Simulation summary

## hexagonal La2Si3O9 in P63/m
DFT (r2SCAN) results
volume per atom: 14.5 Å³ per atom

## orthorhombic Ca3TeSe2 in Pmmn
r²SCAN+rVV10 results
bulk modulus: 49 GPa

## monoclinic YBiO4 in P2/c
DFT (r2SCAN) results
D_calc: 7.61 g cm⁻³
energy relative to competing phases: -7 meV/atom
cohesion energy: 5.14 eV/atom

## orthorhombic ScMn2 in Cmcm
DFT (r2SCAN) results
formation energy from the elements: -0.13 eV/atom

## monoclinic NiIrGe2 in P21/c
DFT (r2SCAN) results
rigidity modulus: 88 GPa
modulus of elasticity: 227 GPa

## Ba5FeMo4O20 in I41/a
r²SCAN+U results
remark: the magnetic order is undecided
total magnetic moment per atom: 0.00 μB per atom

## rhombohedral LaYSe2F2 in R-3m
hybrid DFT (HSE06) results
theoretical bandgap energy: 2.99 eV

## tetragonal BaLa5Te6 in P4/nmm
r²SCAN+rVV10 results
bulk modulus: 54 GPa

## RaBa(O2)2 in C2/m
hybrid DFT (HSE06) results
theoretical bandgap energy: 3.97 eV

## NiPt2P6 in P-3
DFT (r2SCAN) results
D_calc: 7.82 g cm⁻³
energy relative to competing phases: 23 meV/atom
cohesion energy: 4.69 eV/atom

## Mg2SnTe4 in I-4
r²SCAN+rVV10 results
D_calc: 4.64 g cm⁻³
energy relative to competing phases: 53 meV/atom
cohesion energy: 3.07 eV/atom

## CsBe2Al2SbTe4 in P-421m
HSE06+D3 results
formation energy from the elements: -0.54 eV/atom

## rhombohedral In2Se3 in R3m
the study of doping limits (r²SCAN+rVV10, against HSE06's band edges) results
p-type pinning energy relative to the VBM: 0.34 eV
n-type dopability limit below the conduction-band minimum (CBM): -0.53 eV

## monoclinic BeGaSiN3 in P21
hybrid DFT (HSE06) results
formation energy from the elements: -1.03 eV/atom

## monoclinic Na11Nb4O16 in C2/m
hybrid DFT (HSE06) results
theoretical bandgap energy: 0.29 eV

## rhombohedral LiTiIO6 in R-3
r²SCAN+rVV10 results
volume per atom: 11.8 Å³ per atom

## Sr7CuPd8F48 in P-1
hybrid DFT (HSE06) results
theoretical bandgap energy: 3.54 eV

## orthorhombic Sc2Hf3Ge4 in Pnma
DFT (r2SCAN) results
remark: the magnetic order is undecided
total magnetic moment per atom: 0.10 μB per atom

## orthorhombic Y2BiO2 in Amm2
DFT (r2SCAN) results
total magnetic moment per atom: 0.00 μB per atom

## monoclinic AgCu2O4 in C2/m, double counting: following, kelvin: 600
r²SCAN+DMFT at 600 K, paramagnetic results
charge gap of the paramagnetic DMFT solution: 0.0 eV

## orthorhombic ZrMoN2 in Pnma
DFT (r2SCAN) results
bulk modulus: 292 GPa

## tetragonal In14AlSb3As12 in I-4
hybrid DFT (HSE06) results
formation energy from the elements: -0.33 eV/atom

## triclinic RaHf3V8O24 in P-1
r²SCAN+U results
formation energy from the elements: -2.80 eV/atom

## trigonal ZnIn11N12 in P31m
DFT (r2SCAN) results
volume per atom: 15.3 Å³ per atom

## MgHg4S5 in I-4m2
r²SCAN+rVV10 results
rigidity modulus: 14 GPa
modulus of elasticity: 40 GPa

## monoclinic Ba2SiSe2S2 in P21/m
DD-r²SCANH with spin-orbit coupling results
DD-r2SCANH minimum direct gap minus fundamental gap: 0.14 eV

## trigonal Li6Hf2TiN6 in P-31m
DFT (r2SCAN) results
total magnetic moment per atom: 0.00 μB per atom

## tetragonal Li2MgGeS4 in I-4
hybrid DFT (HSE06) results
theoretical smallest valence-to-conduction band separation at the same k-point: 4.17 eV

## Li6OTe2 in Fm-3m
DFT (r2SCAN) results
rigidity modulus: 17 GPa
modulus of elasticity: 43 GPa

## hexagonal KAu2 in P6/mmm
r²SCAN+rVV10 results
formation energy from the elements: -0.17 eV/atom

## rhombohedral MgHf(BO3)2 in R-3
DFT (r2SCAN) results
volume per atom: 9.8 Å³ per atom

## orthorhombic CdF2·2H2O in C2221
r²SCAN+D4 results
theoretical bandgap energy: 4.37 eV